DFT results

Within GGA-PBEsol, Ag5Co2S4Br in #44 is found to have a calculated energy band gap of 0.0 eV.

Within HISS, LaNd2SnO in P4/mmm (+2% biaxial strain in the (001) plane, other dimensions held) (remark: doubtful: the cells may be in different spin or electronic states, so their differences needn't come from the stated change) is found to have a highest spin magnetic moment among all atomic sites of 3.094 Bohr magnetons.

MnPt7 in #65 (+0.75% biaxial strain parallel to (001)) was studied in mBEEF, where its magnetic moment per atom equals 0.6 μB/atom.

TaTiW4 in #12 (+1.6% uniaxial deformation along [010]) was studied in GGA-PBEsol, where its cell volume per atom equals 16 Å3/atom.

Mg3HgSe2Te2 in Amm2 was studied in PET-OMat-S (machine-learned potential), where its bulk modulus B0 equals 39 GPa.

Ba2LuWO6 in #225 was studied in PET-OMAD-S (machine-learned potential) (remark: without LO-TO splitting), where its highest-frequency Γ mode without LO–TO splitting equals 752 cm-1.

Within PET-OMat-S (machine-learned potential), SrNiSn2Ge in I4mm is found to have a cell volume per atom of 23 Å3/atom.

VPd2Ge in #139 was studied in GGA-PBEsol (remark: not the ground state), where its formation energy equals -0.3 eV atom⁻¹.

MgAgCd2Te4 in #40 (same cell size and shape as MgAgZn2Te4) was studied in HSEsol, where its electronic DOS in a window of about ±0.4 eV centered on the Fermi energy equals 0.324 states/eV per atom.

Within SCAN+rVV10, Ba3Ag3Cd2InGe6 in F222 is found to have a calculated energy band gap of 0.0 eV.

VTiSi4 in #22 (+3% biaxial strain parallel to (001)) was studied in r²SCAN, where its a equals 4.802 Å, its b equals 8.327 Å, its c-axis length equals 8.333 Å, its crystal density equals 4.209 g/cc, its average nearest-neighbour interatomic distance equals 2.491 Å and its minimum first-shell coordination distance d_min of V equals 2.518 Å.

LaYSc2O6 in #123 was studied in HSE, where its calculated energy band gap equals 4.0 eV.

Within DFT-LDA, InSb5Te9 in #156 (remark: doubtful: it includes the strain energy of another functional's geometry) is found to have a formation energy of -0.1 eV atom⁻¹.

Hf2SnS4Se2 in #156 (at a pressure of 1 GPa) was studied in HSE06+D3, where its cell volume per atom equals 23 Å3/atom.

LuZnGe in P63/mmc was studied in rev-vdW-DF2, where its electronic DOS in a window of about ±0.2 eV centered on the Fermi energy equals 0.472 states/eV per atom.

Within PET-OMat-S (machine-learned potential), Li2NbVS4 in #187 (same cell size and shape as Li2NbVSe4) is found to have a Hill-averaged shear modulus GH of 28.44 GPa, a Young's modulus (Voigt–Reuss–Hill average) of 58.94 GPa, a C11 of 71.02 GPa, a C12 of -9.47 GPa, a C13 of -2.68 GPa and a C33 of 79.14 GPa.